formula & system & method & remark & ionization potential (IP) [eV] \\
\hline
W2S3Se & nanosheet, -1% uniaxial strain in its plane, at right angles to a shortest lattice vector & optB88-vdW & doubtful & 5.52 \\